Calculated properties

As<sub>2</sub>SiTe<sub>3</sub>Y<sub>6</sub> (#12) was studied in r2SCAN+rVV10, where its elastic tensor component C<sub>46</sub> equals -8.7 GPa.
FeMgO<sub>5</sub>P (#9) was studied in r2SCAN+U, where its net magnetization equals 0.00 μ_B/atom.